DFT results

formula  space group  system  functional  remark  result
osmium silicide (OsSi)  Pm3̄m  V_Os–V_Si complex  DFT (PBEsol)  not checked against measurements  complex binding energy (Si vacancy and Os vacancy, isolated defects minus complex) -0.14 eV
single Ge-for-B substitution adjacent to adsorbed atomic hydrogen in a monolayer of hexagonal BN in vacuum  -  -  rev-vdW-DF2  depends on the cell's size; not checked against measurements  complex binding energy (neutral pair from neutral constituents, isolated defects minus complex) 3.52 eV
Ti on Mo's site beside an adatom of H in free-standing monolayer 2H-MoS2  -  -  r2SCAN+rVV10  the same atoms are lower as another defect; not checked against measurements  complex binding energy (neutral pair from neutral constituents, isolated defects minus complex) 1.47 eV
N_Te + V_Te pair on opposite faces of a free-standing 2H-MoTe₂ monolayer  -  -  rev-vdW-DF2  not checked against measurements  complex binding energy (neutral pair from neutral constituents, isolated defects minus complex) 1.14 eV
Cu-Al compound Cu₂Al₃  P3̄m1  complex of one Al atom on an Cu site and one Cu vacancy  RPBE  not checked against measurements  complex binding energy (Cu vacancy and Al on Cu's site, isolated defects minus complex) 0.17 eV
nickel silicide (NiSi₂)  Fm3̄m  V_Ni–V_Si complex  DFT (r2SCAN)  not checked against measurements; which defect holds an off-stoichiometry is unsure  complex binding energy (2 × Si vacancy and Si on Ni's site, isolated defects minus complex) 0.77 eV
O_Se + V_Se (same atomic plane) in a free-standing 2H-MoSe₂ ML  -  -  r2SCAN+rVV10  not checked against measurements  complex binding energy (neutral pair from neutral constituents, isolated defects minus complex) 0.04 eV
Ta_W–H_ad complex in free-standing monolayer 2H-WSe₂  -  -  rev-vdW-DF2  the same atoms are lower as another defect; not checked against measurements  complex binding energy (neutral pair from neutral constituents, isolated defects minus complex) 1.33 eV
Fe_W–H_ad complex in free-standing monolayer 2H-WS₂  -  -  rev-vdW-DF2  not checked against measurements  complex binding energy (neutral pair from neutral constituents, isolated defects minus complex) 1.92 eV
vacancy of P beside a vacancy of P across the layer in free-standing monolayer phosphorene  -  -  rev-vdW-DF2  depends on the cell's size; not checked against measurements  complex binding energy (neutral pair from neutral constituents, isolated defects minus complex) 1.02 eV
Al-Y compound Al₃Y  P6₃/mmc  complex of one Al atom on an Y site and one Y vacancy  DFT (r2SCAN)  not checked against measurements  complex binding energy (Y vacancy and Al on Y's site, isolated defects minus complex) 0.18 eV
Zr4Al3  P6/mmm  Zr on Al's site paired with one Al vacancy  RPBE  not checked against measurements  complex binding energy (Al vacancy and Zr on Al's site, isolated defects minus complex) 0.78 eV
Ru  P6₃/mmc  Ru vacancy pair  DFT (r2SCAN)  not checked against measurements  complex binding energy (2 × Ru vacancy, isolated defects minus complex) 0.30 eV
Al5W  P6322  Al-W divacancy  RPBE  not checked against measurements; uses lower magnetic states in which it wasn't relaxed  complex binding energy (Al vacancy and W vacancy, isolated defects minus complex) 0.32 eV
V_S–V_S (adjacent, opposite faces) in free-standing 1T-SnS₂ monolayer  -  -  r2SCAN+rVV10  depends on the cell's size; not checked against measurements  complex binding energy (neutral pair from neutral constituents, isolated defects minus complex) 1.35 eV
a vacancy of Se beside a vacancy of Se in the same plane in free-standing monolayer 1T-SnSe2  -  -  hybrid DFT (HSE06)  depends on the cell's size; not checked against measurements  complex binding energy (neutral pair from neutral constituents, isolated defects minus complex) 0.45 eV
Li-Al compound LiAl  Fd3̄m  complex of one Al atom on an Li site and one Li vacancy  DFT (PBEsol)  not checked against measurements  complex binding energy (Li vacancy and Al on Li's site, isolated defects minus complex) 0.05 eV
Cu  Fm3̄m  Cu vacancy pair  DFT (PBEsol)  not checked against measurements  complex binding energy (2 × Cu vacancy, isolated defects minus complex) 0.05 eV
zirconium silicide (ZrSi₂)  Cmcm  complex of one Zr atom on an Si site and one Si vacancy  RPBE  not checked against measurements  complex binding energy (Si vacancy and Zr on Si's site, isolated defects minus complex) 0.85 eV
scandium silicide (ScSi)  Cmcm  complex of one Si atom on an Sc site and one Sc vacancy  DFT (r2SCAN)  not checked against measurements; its lowest form is 2 × Sc vacancy plus Si interstitial  complex binding energy (2 × Sc vacancy and Si interstitial, isolated defects minus complex) 2.76 eV
vacancy of S beside a vacancy of S in the same plane in free-standing monolayer WSSe (Janus 2H)  -  -  rev-vdW-DF2  not checked against measurements  complex binding energy (neutral pair from neutral constituents, isolated defects minus complex) 0.00 eV
Al-Hf compound Al₃Hf  I4/mmm  V_Al–V_Hf complex, D0_22 structure  RPBE  not checked against measurements  complex binding energy (Al vacancy and Hf vacancy, isolated defects minus complex) 0.31 eV
Al-Re compound Al₆Re  Cmcm  complex of one Re atom on an Al site and one Al vacancy  DFT (r2SCAN)  not checked against measurements  complex binding energy (Al vacancy and Re on Al's site, isolated defects minus complex) 0.05 eV
palladium silicide (PdSi)  Pnma  V_Pd–V_Si complex  DFT (r2SCAN)  not checked against measurements  complex binding energy (Si vacancy and Pd vacancy, isolated defects minus complex) 0.13 eV